SevenNet-l3i5+D3(BJ) (machine-learned potential) run on NaZn2Ta3O10 (P4/mmm) finished: enthalpy of formation = -2.11 eV per atom
Stillinger-Weber (force field) run on trigonal HgZn2SeTe2 (P3m1), +3% (10-10) biaxial strain finished: strain energy Es = 13.04 meV per atom, average in-plane normal stress (+ tensile, − compressive) = 2.474 GPa